RbLuMgS3 [Cmcm] by r2SCAN+rVV10 → absolute value of the nuclear quadrupole coupling constant of lutetium 985 MHz, highest Lu NQR frequency 205 MHz, electric field gradient (EFG) Vzz at magnesium nuclei -1.46 ×10²¹ V/m², magnesium electric field gradient (EFG) asymmetry parameter 0.25, absolute value of the nuclear quadrupole coupling constant of magnesium 7.04 MHz, highest Mg NQR frequency 2.09 MHz